Cu6Li7O12 in P-1 was studied in DFT-r2SCAN, where its average Bader volume per Li atom equals 3.0 Å³, its average Bader volume per Cu atom equals 10.2 Å³ and its average Bader volume per O atom equals 14.3 Å³.
C8H5Cl2NO2S4 in P-1 was studied in r2SCAN+rVV10, where its average Bader volume per C atom equals 8.4 Å³, its average Bader volume per H atom equals 6.5 Å³, its average Bader volume per O atom equals 16.6 Å³, its average Bader volume per N atom equals 10.5 Å³, its average Bader volume per S atom equals 25.6 Å³ and its average Bader volume per Cl atom equals 28.7 Å³.
Within DFT-r2SCAN, Mg6Ag5 in Immm is found to have an average Bader volume per Mg atom of 7.2 Å³ and an average Bader volume per Ag atom of 33.6 Å³.
Within DFT-r2SCAN, Sr7ZrSi6O21 in R-3 is found to have an average Bader volume per Sr atom of 17.7 Å³, an average Bader volume per Zr atom of 9.9 Å³, an average Bader volume per Si atom of 2.8 Å³ and an average Bader volume per O atom of 17.0 Å³.
Al8MgSr3 in R3m was studied in DFT-r2SCAN, where its average Bader volume per Sr atom equals 19.1 Å³, its average Bader volume per Mg atom equals 9.1 Å³ and its average Bader volume per Al atom equals 25.2 Å³.
Within r2SCAN+U, Ag2FeTeO6 in P21/c is found to have an average Bader volume per Ag atom of 15.2 Å³, an average Bader volume per Fe atom of 7.6 Å³, an average Bader volume per Te atom of 8.3 Å³ and an average Bader volume per O atom of 11.3 Å³.
Within r2SCAN+rVV10, CuInTe3Zr in Cmcm is found to have an average Bader volume per Cu atom of 15.0 Å³, an average Bader volume per In atom of 25.9 Å³, an average Bader volume per Zr atom of 15.2 Å³ and an average Bader volume per Te atom of 35.2 Å³.
Al2Hf3Nb3 in Pmmm was studied in DFT-r2SCAN, where its average Bader volume per Hf atom equals 17.3 Å³, its average Bader volume per Nb atom equals 20.2 Å³ and its average Bader volume per Al atom equals 19.0 Å³.
Within DFT-r2SCAN, LiPaS4U2 in P2/m is found to have an average Bader volume per Li atom of 3.8 Å³, an average Bader volume per Pa atom of 20.7 Å³, an average Bader volume per U atom of 21.4 Å³ and an average Bader volume per S atom of 25.3 Å³.
Ag3Mg4Pd in P4/mmm was studied in DFT-r2SCAN, where its average Bader volume per Mg atom equals 6.1 Å³, its average Bader volume per Pd atom equals 28.1 Å³ and its average Bader volume per Ag atom equals 29.1 Å³.
B18Ba2La in P4/mmm was studied in DFT-r2SCAN, where its average Bader volume per Ba atom equals 21.6 Å³, its average Bader volume per La atom equals 20.1 Å³ and its average Bader volume per B atom equals 9.0 Å³.
AgAl2Ca5 in I4/mcm was studied in DFT-r2SCAN, where its average Bader volume per Ca atom equals 18.2 Å³, its average Bader volume per Ag atom equals 57.3 Å³ and its average Bader volume per Al atom equals 48.7 Å³.